Ga1 In4 Mg5 (P4/mmm, no. 123), neutral gallium vacancy (V_Ga), 40 atoms per supercell by DFT (PBEsol) → DOS near EF (about ±0.4 eV) 0.410 states/eV per atom
CuBO2 (I-42d), (110) surface, 15.2 Å film by DFT (PBEsol) → calculated minimum direct band gap 1.026 eV
TlHgInCl6 (P312) by LAK → directional harmonic mean hole mass ⟨1/mh*⟩⁻¹ 0.936 mₑ
Fe2 K1 Rb1 Se4 (C2, no. 5), lead dopant on an iron site (Pb_Fe) (site 2 of 2), site fraction 1/8 by DFT (PBEsol) → net μ_spin per cell 4 Bohr magnetons, highest spin magnetic moment among all atomic sites 2.939 Bohr magnetons
MgV4S8 (F-43m), (001) surface, 14.6 Å film by HISS (remark: doubtful: the cells may be in different spin or electronic states, so their differences needn't come from the stated change) → highest spin magnetic moment among all atomic sites 1.715 Bohr magnetons
TaMoS2Se2 (P3m1), I substituting for Se (site 1 of 4), 1 in 12 by TASK → DOS near EF (about ±0.4 eV) 0.430 states/eV per atom
Cr2 Sc1 Te4 (C2/m, no. 12), (0 0 1) surface, film thickness 12.2 Å by HSE06 hybrid DFT (remark: doubtful: it includes the strain energy of another functional's geometry) → surface energy 0.70 J/m²
As2 Ga5 N3 (C2, no. 5) by PBE0 → calculated VBM–CBM gap 2.10 eV
Fe3 Ni2 Pd1 Pt1 (P-1, no. 2) by r2SCAN meta-GGA → DOS near EF (about ±0.4 eV) 0.736 states/eV per atom, spin polarization near EF -63.92 %, highest spin magnetic moment among all atomic sites 3.159 Bohr magnetons, ΔE_mix vs. C2/m Fe3Pt2Ni2 and C2/m Fe3Pd2Ni2 -2.432 meV per atom
SrPt2CuSi2, (10-10) film, about 11 Å thick (on the ordered crystal's own axes) by r2SCAN meta-GGA (remark: doubtful) → DOS near EF (about ±0.2 eV) 0.349 states/eV per atom
Cd2 Hg1 O3 (R-3m, no. 166) by MACE-MPA-0 (machine-learned potential) (remark: without LO-TO splitting) → ω_max(Γ) 624 cm⁻¹
Cu2 Hg1 S3 Se1 Si1 (Cm, no. 8), (0 1 0) surface, film thickness 15.5 Å by r²SCAN+D3(BJ) → ionization potential (IP) 5.64 eV
Al1 Mg1 Pt2 (I4/mmm, no. 139), (1 0 0) surface, film thickness 6.1 Å by HSE03+SOC → WF 4.38 eV
Ba2RuIrGa6 (Fm-3m), Pd substituting for Ru, 1 in 4 by HISS → DOS near EF (about ±0.4 eV) 0.213 states/eV per atom
Bi2 I2 S1 Se1 (Pm, no. 6), ultrathin sheet, thickness of 3 layers by r²SCAN+rVV10 (remark: doubtful) → ionization potential (IP) 6.07 eV
V5P3 (P63/mcm), neutral V interstitial, 32-atom cell by HSE06 hybrid DFT → DOS near EF (about ±0.4 eV) 0.554 states/eV per atom
Co4 Ir8 Mo3 Ta1 (Cm, no. 8) by r²SCAN+rVV10 → DOS near EF (about ±0.4 eV) 0.704 states/eV per atom
Cu1 Rh1 Ti1 (I4mm, no. 107), (1 1 0) surface, film thickness 6.7 Å by HSE06 hybrid DFT → calculated VBM–CBM gap 0.00 eV
F2 O3 Sr2 Ti1 (P4/nmm, no. 129), (1 0 0) surface, film thickness 7.5 Å by r2SCAN meta-GGA → conduction band minimum below the vacuum level 2.19 eV
Mn1 O6 Ti2 Zn1 (R3, no. 146), aluminum dopant on a zinc site (Al_Zn), site fraction 1/4 by r2SCAN meta-GGA → a 5.087 Å, lattice parameter c 13.92 Å, average nearest-neighbor distance at the 6-coordinate dopant site 1.960 Å, relative change in volume per atom -1.225 %
C2 Ge1 Nb4 Sb1 (P-6m2, no. 187), silicon dopant on a germanium site (Si_Ge), site fraction 1/4 by r²SCAN+rVV10 → substitution energy E_sub 0.05 eV
V1 Zn7 (Fm-3m, no. 225) by optB86b-vdW → DOS near EF (about ±0.4 eV) 0.450 states/eV per atom
MgAgBi, (110) film, about 12 Å thick, with Cu for the outermost Ag by DFT (PBEsol) (remark: doubtful) → WF 4.08 eV
NaMg2AlSe4 (I-42m), (100) surface, 15.7 Å film by HSE06 hybrid DFT → conduction band minimum below the vacuum level 3.76 eV